* hexagonal GaN, -1% axial strain in the [0001] direction: GW (G₀W₀@PBE) calculated minimum direct band gap 3.155 eV [observed: unstrained GaN (P63mc): band gap 3.5 eV (bulk)]
* ScYGaN3 [P3m1], on the lattice of ScInGaN3: HSE06 calculated minimum direct band gap 2.832 eV
* layered LiRhO2 [R-3m, #166], -2% biaxial strain parallel to (0001): HSE06@PBE calculated minimum direct band gap 3.333 eV
* NaCl-type KH: HSE06 calculated minimum direct band gap 4.253 eV